Relaxed structures from a DFT study of an N vacancy near the interface of Si3N4 on GaN(1-100)

They can include metastable forms and reference structures, such as a clean host or a free molecule. Learned potentials proposed many of the starting structures, and made any amorphous part.

A periodic cell (Ga80H18N149Si50, charge +2, net moment 1 μB), relaxed in HSE06:
297
Lattice="12.7344 0 0 0 10.3688 0 -0.7444 -0.0573 24.4299" pbc="T T T"
Ga 4.998 2.56 0.135
Ga 7.851 2.595 0.43
Ga 10.899 2.438 0.512
N 4.554 4.452 0.485
Ga 1.267 2.615 0.574
N 1.411 9.6 0.614
N 10.82 4.453 0.745
N 1.272 4.587 0.701
N 7.69 4.601 0.692
N 10.835 9.687 0.7
N 4.722 9.723 0.838
Ga 1.251 7.657 0.906
Ga 4.562 7.74 0.923
Ga 7.715 7.715 0.949
Ga 10.819 7.724 0.93
N 7.752 9.657 0.969
N 9.328 1.941 1.55
N 6.221 2.005 1.528
Ga 12.51 10.321 1.541
N 12.516 1.915 1.559
Ga 2.943 5.122 1.573
Ga 3.004 10.121 1.649
Ga 9.341 -0.002 1.742
Ga 6.122 5.139 1.689
Ga 9.273 5.142 1.742
Ga 12.405 5.154 1.708
N 2.908 7.084 1.746
Ga 6.213 0.064 1.788
N 6.098 7.069 1.83
N 9.271 7.077 1.876
N 12.403 7.103 1.851
Ga 6.155 2.584 3.436
N 2.95 4.501 3.43
N 12.508 9.717 3.423
Ga 12.478 2.548 3.456
Ga 9.314 2.558 3.457
N 6.111 4.513 3.497
N 9.289 4.496 3.543
N 12.47 4.491 3.513
N 2.954 9.685 3.49
Ga 2.947 2.589 3.617
Ga 2.921 7.696 3.591
Ga 6.122 7.753 3.623
Ga 12.455 7.756 3.63
N 6.146 9.722 3.569
N 9.336 9.713 3.551
Ga 9.295 7.75 3.653
N 1.343 1.917 4.395
N 4.559 1.924 4.377
N 7.721 1.934 4.389
N 10.908 1.922 4.392
Ga 1.329 5.143 4.426
Ga 4.537 5.155 4.443
Ga 1.34 10.329 4.407
Ga 10.935 10.342 4.438
Ga 10.884 5.142 4.478
Ga 7.706 5.155 4.472
N 1.333 7.093 4.484
N 4.514 7.104 4.49
N 7.695 7.104 4.525
N 10.885 7.096 4.534
Ga 4.545 10.337 4.452
Ga 7.745 10.353 4.476
N 1.358 9.695 6.233
Ga 1.351 2.56 6.292
Ga 4.558 2.57 6.289
Ga 7.729 2.565 6.271
Ga 10.911 2.551 6.275
N 1.364 4.507 6.255
N 4.536 4.516 6.264
N 7.706 4.51 6.287
N 10.896 4.499 6.298
Ga 1.346 7.735 6.324
Ga 4.528 7.748 6.333
N 4.528 9.707 6.263
N 7.735 9.701 6.278
N 10.936 9.694 6.263
Ga 7.707 7.746 6.352
Ga 10.889 7.735 6.357
N 2.957 1.929 7.182
N 6.138 1.935 7.2
N 9.321 1.918 7.188
N 12.509 1.91 7.198
Ga 9.296 5.137 7.239
Ga 12.498 5.133 7.213
Ga 2.951 5.153 7.217
Ga 6.127 5.157 7.234
N 2.937 7.105 7.221
N 6.111 7.11 7.243
N 9.291 7.09 7.246
N 12.494 7.087 7.222
Ga -0.215 10.323 7.205
Ga 2.935 10.339 7.19
Ga 6.136 10.347 7.175
Ga 9.336 10.332 7.182
N -0.221 4.481 9.035
N 2.972 4.527 9.05
N -0.193 9.675 9.028
N 2.948 9.707 9.009
N 6.139 9.719 8.974
N 9.333 9.675 8.982
Ga -0.209 2.53 9.071
Ga 9.331 2.547 9.058
Ga 2.97 2.579 9.05
Ga 6.151 2.588 9.077
N 6.133 4.53 9.059
N 9.283 4.495 9.066
Ga -0.255 7.719 9.058
Ga 9.274 7.72 9.089
Ga 2.941 7.75 9.059
Ga 6.121 7.763 9.087
Ga 4.556 0.027 9.878
Ga 7.745 -0.024 9.878
N 10.88 7.043 9.944
N 1.341 7.089 9.95
Ga 10.922 10.284 9.917
N 1.406 1.904 9.994
N 7.748 1.94 9.994
N 10.932 1.871 9.972
N 4.543 1.987 10.006
Ga 1.367 5.129 9.972
Ga 10.899 5.09 9.961
Ga 4.566 5.172 10.022
N 4.522 7.124 9.985
N 7.683 7.101 10.039
Ga 1.386 10.317 10.002
Ga 7.699 5.15 10.053
N 7.752 9.681 11.639
N 4.608 9.775 11.644
N 10.941 9.582 11.69
Ga 1.453 2.521 11.845
Ga 10.967 2.455 11.836
N 10.897 4.397 11.758
N 1.4 4.465 11.787
Ga 10.828 7.64 11.773
Ga 1.29 7.732 11.762
Ga 4.479 7.82 11.793
Ga 7.792 2.591 11.867
Ga 4.559 2.668 11.88
N 7.654 4.543 11.909
N 4.603 4.615 11.882
Ga 7.648 7.76 11.905
N 1.428 9.689 11.857
Ga 6.221 0.043 12.547
N 6.167 1.963 12.647
N -0.304 6.962 12.643
Ga 9.354 10.144 12.621
Ga -0.24 4.963 12.715
N 2.849 7.099 12.708
N 9.376 1.736 12.79
N -0.101 1.849 12.757
Ga 9.327 4.957 12.796
Ga 2.938 5.166 12.766
N 9.266 6.939 12.768
Ga -0.235 10.243 12.752
Ga 3.134 10.331 12.772
N 5.997 7.367 12.936
N 3.029 1.927 12.982
Ga 6.116 5.299 13.043
H 6.158 2.138 13.652
N 3.845 9.161 14.138
H 11.955 9.861 14.138
Si 2.671 7.981 14.232
N 8.963 9.196 14.202
Si -0.298 7.427 14.311
N 9.309 3.884 14.378
N -0.302 4.049 14.358
N 3.171 4.349 14.415
Si 9.278 7.541 14.446
Si 5.458 8.553 14.354
N 6.372 9.969 14.372
Si 9.584 2.193 14.509
Si -0.106 2.387 14.462
Si 2.911 2.668 14.649
N 1.06 8.455 14.625
N 6.019 5 14.992
N 10.879 7.508 14.969
N 11.168 1.776 15.123
Si 7.88 10.04 15.182
N 1.403 2.153 15.4
N 0.285 6.301 15.444
H 11.174 0.845 15.52
Si 4.476 4.43 15.524
N 8.428 6.318 15.493
N 8.588 1.228 15.625
N 2.878 7.154 15.697
N 4.269 2.662 15.809
N 5.582 7.578 15.756
Si 9.189 4.684 15.862
Si -0.356 4.83 15.855
H 10.936 7.259 15.948
Si 6.766 6.306 16.023
Si 1.279 7.458 16.105
H 7.339 3.522 16.468
N 10.786 4.854 16.529
N 7.703 9.039 16.54
Si 4.202 7.124 16.688
H 6.73 8.781 16.675
N 2.234 0.116 16.9
N 8.265 3.559 16.89
N 4.268 5.382 16.988
Si 1.626 1.762 17.133
H 1.583 4.882 17.127
N 0.647 4.508 17.244
Si 8.664 1.881 17.285
Si 4.429 2.249 17.466
N 0.82 8.032 17.595
H 9.928 9.771 17.573
N 6.625 6.259 17.89
Si 8.551 9.461 17.933
Si 1.047 9.735 17.864
N 4.793 0.61 18.026
N 12.054 9.946 17.966
N 2.854 2.522 18.148
Si 10.895 5.333 18.139
N 3.849 8.113 18.08
Si 3.438 9.859 18.094
N 5.626 3.3 18.235
Si 5.383 5.102 18.239
N 7.76 0.663 18.291
N 0.25 1.995 18.276
N 10.107 2.112 18.284
N 10.95 7.024 18.345
Si 12.11 8.217 18.497
Si 11.506 1.054 18.702
Si 0.38 3.692 18.72
H 2.331 6.2 18.893
Si 6.232 0.27 18.99
N 9.359 5.128 18.988
N 8.484 8.071 18.954
Si 6.88 7.505 19.25
N 2.106 9.887 19.246
N 11.595 4.201 19.264
Si 9.981 3.513 19.408
Si 9.558 6.837 19.389
Si 3.427 7.021 19.403
N 6.066 9.004 19.389
N 4.776 5.871 19.697
Si 5.812 2.78 19.891
Si 2.778 2.89 19.856
N 1.573 4.157 19.929
H 7.53 4.352 19.88
N -0.117 8.405 20.113
H 5.325 8.923 20.077
N 11.064 0.485 20.374
N 6.051 1.178 20.479
N 4.333 3.278 20.509
Si 1.504 8.984 20.53
N 6.981 3.844 20.578
N 2.836 7.871 20.81
N 2.168 1.826 21.035
N 9.491 2.839 20.952
H -0.576 3.252 20.983
N 9.987 6.885 21.015
N 6.902 7.215 20.988
Si 4.792 4.819 21.084
H 10.698 6.18 21.215
Si 11.886 9.541 21.18
H 7.103 6.264 21.262
H 2.844 1.167 21.392
Si 1.758 4.986 21.449
Si 10.643 1.708 21.578
N -0.589 2.498 21.67
N 3.359 5.273 21.847
N 0.702 9.865 21.833
Si 8.048 3.237 21.859
Si 5.955 0.98 22.228
Si 1.037 2.326 22.193
N 1.16 6.396 22.345
Si 9.801 7.828 22.383
Si 6.957 8.246 22.419
H 11.581 3.904 22.461
Si 2.631 7.433 22.469
N 10.991 9.068 22.541
N 1.255 3.937 22.687
N 5.573 4.827 22.686
N 8.524 9.024 22.651
N 5.763 9.576 22.653
N 7.142 2.095 22.892
N 8.448 4.598 22.86
N 11.459 4.843 22.864
N 2.699 9.179 23.108
N 4.468 1.242 23.189
N 10.141 1.316 23.216
Si 0.329 5.218 23.402
Si 4.076 5.319 23.398
Si 9.832 10.013 23.39
Si 1.254 10.086 23.402
Si 6.994 5.329 23.512
Si 4.205 9.915 23.488
Si 9.954 5.16 23.57
N 6.891 7.022 23.638
N 1.216 1.432 23.675
N 9.903 6.82 23.733
N 3.743 6.937 23.678
H -0.011 6.805 24.066
H 6.962 9.851 24.412

A periodic cell (Ga80H18N149Si50, charge +3), relaxed in HSE06:
297
Lattice="12.7344 0 0 0 10.3688 0 -0.7444 -0.0573 24.4299" pbc="T T T"
Ga 5.051 2.582 0.069
Ga 7.854 2.591 0.424
Ga 1.124 2.684 0.428
Ga 10.867 2.438 0.505
N 4.545 4.448 0.483
N 1.386 9.581 0.594
N 10.81 4.452 0.744
N 1.255 4.615 0.693
N 7.688 4.594 0.692
N 10.831 9.69 0.701
N 4.741 9.699 0.826
Ga 1.208 7.631 0.875
Ga 4.612 7.7 0.9
Ga 7.723 7.715 0.943
Ga 10.807 7.728 0.926
N 7.749 9.657 0.964
N 12.517 1.927 1.542
N 6.198 2.008 1.519
Ga 12.501 10.327 1.536
N 9.316 1.939 1.555
Ga 2.938 5.13 1.561
Ga 3.007 9.812 1.607
Ga 9.335 -0.003 1.743
Ga 6.129 5.129 1.692
Ga 9.266 5.144 1.744
Ga 12.382 5.165 1.711
N 2.901 7.119 1.732
Ga 6.214 0.069 1.784
N 6.114 7.057 1.838
N 9.269 7.079 1.879
N 12.389 7.107 1.854
Ga 6.16 2.593 3.433
Ga 12.472 2.566 3.448
N 2.946 4.536 3.435
N 12.507 9.733 3.416
Ga 9.311 2.564 3.462
N 6.109 4.517 3.501
N 9.285 4.501 3.544
N 12.464 4.503 3.512
N 2.952 9.699 3.472
Ga 2.916 7.687 3.611
Ga 6.128 7.763 3.625
Ga 12.444 7.772 3.63
N 6.143 9.732 3.565
N 9.333 9.718 3.551
Ga 9.292 7.755 3.656
Ga 2.955 2.704 3.873
N 1.34 1.927 4.386
N 4.566 1.93 4.387
N 7.717 1.939 4.389
N 10.911 1.931 4.387
Ga 1.302 5.173 4.438
Ga 1.337 10.332 4.402
Ga 10.93 10.35 4.441
Ga 7.744 -0.01 4.479
Ga 4.559 5.185 4.457
Ga 7.709 5.162 4.48
Ga 10.875 5.152 4.485
N 1.322 7.112 4.487
N 4.516 7.121 4.492
N 7.693 7.111 4.528
N 10.883 7.105 4.534
Ga 4.545 10.338 4.45
N 1.358 9.708 6.226
Ga 1.332 2.569 6.331
Ga 4.578 2.579 6.336
Ga 7.732 2.572 6.278
Ga 10.906 2.559 6.278
N 1.362 4.513 6.254
N 4.534 4.522 6.265
N 7.705 4.516 6.29
N 10.895 4.506 6.298
Ga 1.341 7.749 6.336
Ga 4.529 7.761 6.346
N 4.525 9.718 6.26
N 7.733 9.707 6.276
N 10.935 9.7 6.26
Ga 10.886 7.742 6.362
Ga 7.708 7.752 6.359
N 2.954 1.939 7.182
N 6.149 1.936 7.212
N 9.321 1.923 7.187
N 12.498 1.913 7.204
Ga 9.294 5.143 7.248
Ga 12.491 5.143 7.224
Ga 2.949 5.164 7.227
Ga 6.131 5.167 7.246
N 2.935 7.114 7.22
N 6.11 7.117 7.245
N 9.29 7.095 7.248
N 12.492 7.095 7.223
Ga -0.22 10.325 7.21
Ga 2.933 10.346 7.196
Ga 6.139 10.348 7.181
Ga 9.334 10.337 7.187
N -0.221 4.485 9.037
N -0.193 9.679 9.027
N 2.947 9.712 9.009
N 6.138 9.722 8.976
N 9.332 9.678 8.981
Ga -0.214 2.536 9.086
Ga 2.968 2.586 9.066
Ga 6.156 2.593 9.096
Ga 9.331 2.551 9.066
N 2.971 4.532 9.051
N 6.133 4.534 9.064
N 9.282 4.498 9.068
Ga -0.258 7.724 9.067
Ga 9.273 7.724 9.096
Ga 2.94 7.755 9.068
Ga 6.121 7.768 9.098
Ga 4.556 0.03 9.884
Ga 7.745 -0.021 9.884
N 10.879 7.045 9.946
Ga 10.921 10.286 9.921
N 1.404 1.907 9.996
N 7.75 1.942 10
N 10.93 1.873 9.976
N 4.543 1.99 10.009
Ga 1.366 5.134 9.979
Ga 10.897 5.093 9.969
Ga 4.566 5.177 10.031
N 1.34 7.093 9.951
N 4.521 7.128 9.987
N 7.683 7.104 10.043
Ga 1.385 10.32 10.008
Ga 7.7 5.154 10.062
N 7.751 9.682 11.641
N 4.607 9.777 11.647
N 10.941 9.583 11.689
Ga 10.967 2.457 11.844
N 10.898 4.398 11.761
N 1.4 4.467 11.79
Ga 10.827 7.641 11.779
Ga 1.288 7.734 11.768
Ga 4.478 7.823 11.8
Ga 1.452 2.523 11.853
Ga 7.794 2.593 11.877
Ga 4.56 2.671 11.889
N 7.654 4.544 11.913
N 4.602 4.617 11.885
Ga 7.649 7.762 11.913
N 1.427 9.691 11.859
Ga 6.22 0.044 12.552
N -0.304 6.965 12.648
Ga 9.355 10.145 12.622
N 6.167 1.965 12.652
Ga -0.24 4.966 12.72
N 2.848 7.101 12.71
N 9.377 1.736 12.793
N -0.102 1.848 12.76
Ga 9.328 4.959 12.802
Ga 2.937 5.169 12.77
N 9.267 6.938 12.772
Ga -0.237 10.243 12.755
Ga 3.134 10.332 12.777
N 5.997 7.368 12.939
N 3.029 1.928 12.983
Ga 6.117 5.301 13.047
H 6.158 2.138 13.657
N 3.847 9.162 14.141
H 11.949 9.851 14.136
Si 2.672 7.982 14.236
N 8.963 9.195 14.2
Si -0.298 7.431 14.316
N 9.313 3.883 14.381
N -0.299 4.049 14.36
N 3.171 4.35 14.418
Si 5.459 8.553 14.358
N 6.373 9.969 14.376
Si 9.586 2.192 14.512
Si -0.106 2.387 14.465
Si 9.28 7.542 14.45
Si 2.912 2.669 14.65
N 1.061 8.456 14.63
N 6.02 5 14.994
N 10.88 7.51 14.977
N 11.17 1.775 15.126
Si 7.882 10.039 15.181
N 1.404 2.152 15.401
N 0.285 6.302 15.447
H 11.176 0.841 15.517
Si 4.477 4.43 15.525
N 8.431 6.316 15.495
N 8.591 1.227 15.625
N 2.88 7.151 15.698
N 4.271 2.661 15.807
N 5.585 7.578 15.76
Si 9.192 4.683 15.866
Si -0.354 4.831 15.857
Si 6.769 6.304 16.022
H 10.937 7.258 15.955
Si 1.281 7.456 16.108
H 7.342 3.521 16.47
N 10.789 4.85 16.534
N 7.711 9.033 16.538
Si 4.204 7.121 16.688
H 6.74 8.772 16.674
N 2.238 0.112 16.896
N 8.268 3.557 16.894
N 4.268 5.38 16.991
Si 1.629 1.757 17.128
H 1.584 4.882 17.131
N 0.648 4.509 17.248
Si 8.665 1.879 17.282
Si 4.434 2.245 17.461
N 0.827 8.029 17.602
H 9.937 9.767 17.575
N 6.629 6.255 17.892
Si 8.559 9.457 17.929
Si 1.05 9.734 17.86
N 4.798 0.606 18.025
N 12.057 9.941 17.97
N 2.859 2.517 18.145
Si 10.903 5.328 18.143
N 3.849 8.11 18.082
Si 3.442 9.857 18.09
N 5.63 3.297 18.231
Si 5.385 5.099 18.237
N 7.766 0.658 18.289
N 0.253 1.989 18.274
N 10.108 2.109 18.284
N 10.96 7.018 18.355
Si 12.117 8.214 18.501
Si 11.506 1.052 18.695
Si 0.379 3.683 18.716
H 2.322 6.199 18.911
Si 6.238 0.262 18.981
N 9.365 5.124 18.992
N 8.491 8.068 18.954
Si 6.887 7.5 19.244
N 2.11 9.893 19.243
N 11.599 4.192 19.273
Si 9.983 3.509 19.405
Si 9.563 6.833 19.387
Si 3.427 7.019 19.402
N 6.072 8.997 19.389
N 4.773 5.865 19.697
Si 2.787 2.883 19.848
Si 5.82 2.774 19.882
N 1.572 4.141 19.932
H 7.532 4.352 19.88
N -0.111 8.408 20.121
H 5.316 8.914 20.06
N 11.064 0.487 20.373
N 6.064 1.172 20.472
N 4.34 3.267 20.507
Si 1.508 8.995 20.526
N 6.982 3.843 20.578
N 2.84 7.88 20.813
N 2.189 1.82 21.039
N 9.498 2.839 20.957
H -0.559 3.22 20.995
N 9.988 6.88 21.017
N 6.907 7.202 20.984
Si 4.795 4.809 21.076
H 10.705 6.18 21.211
Si 11.887 9.547 21.178
H 7.147 6.259 21.254
H 2.871 1.166 21.392
Si 1.758 4.974 21.441
Si 10.643 1.702 21.578
N -0.578 2.478 21.697
N 3.357 5.258 21.84
N 0.703 9.889 21.831
Si 8.049 3.233 21.853
Si 5.967 0.966 22.21
Si 1.059 2.315 22.189
N 1.159 6.391 22.337
H 11.575 3.897 22.45
Si 9.807 7.827 22.38
Si 6.96 8.234 22.409
Si 2.625 7.431 22.46
N 10.995 9.071 22.543
N 5.766 9.563 22.643
N 1.251 3.932 22.695
N 5.566 4.805 22.693
N 8.525 9.017 22.654
N 7.144 2.087 22.89
N 8.443 4.593 22.861
N 11.453 4.829 22.868
N 2.692 9.173 23.122
N 4.474 1.229 23.167
N 10.137 1.314 23.221
Si 0.319 5.23 23.382
Si 4.07 5.308 23.386
Si 9.828 10.01 23.388
Si 1.254 10.091 23.398
Si 6.988 5.322 23.51
Si 4.211 9.904 23.472
Si 9.945 5.159 23.566
N 6.884 7.015 23.637
N 1.253 1.444 23.706
N 9.907 6.819 23.732
N 3.741 6.924 23.662
H -0.057 6.82 24.024
H 6.963 9.848 24.406
